Calculated properties

| Crystal | Case | Method | Force pulling the SiCl3 back (at 20.59 fs) [eV/Å] | Force pulling the SiCl3 back (at 44.79 fs) [eV/Å] | Force pulling the SiCl3 back (at 73.39 fs) [eV/Å] | Force pulling the SiCl3 back (at 112.99 fs) [eV/Å] | Force pulling the SiCl3 back (at 189.99 fs) [eV/Å] |
|---|---|---|---|---|---|---|---|
| Si(100)(2×1) with H–Si–Si–H dimers after taking up 3.4 × 10¹⁴ HCl/cm² | recoil ejection of SiCl3 from the surface, kick along the outward normal to the group SiCl3 as a whole, which has 1 Si-Si bond to the surface and whose Si lies 1.19 Å below the highest atom, 1.18 nm² cell at 0 K, one trajectory after a recoil of 4.373 eV | r2SCAN molecular dynamics | 1.95 | 2.10 | 2.11 | 1.77 | 0.26 |